Simulation summary

| Compound | Case | Theory | Remark | Absolute IR intensity A per cell (E-field perpendicular to the surface) [km/mol] |
|---|---|---|---|---|
| hydroxylated α-cristobalite SiO₂(101) (single silanols, 4.9 OH/nm²) | band of the antisymmetric C-H stretch of CH3 bonded to Si (6 modes per cell) at the reacting site before the step O-SiMe3* + [AlMe2(OiPr)]2 → O-Al2Me3(OiPr)2* + SiMe4 (earlier: SiMe3(NMe2) binds at O-H and loses NMe2 as HNMe2), 1.6 nm² cell | r²SCAN+rVV10 | not checked against measurements | 17 |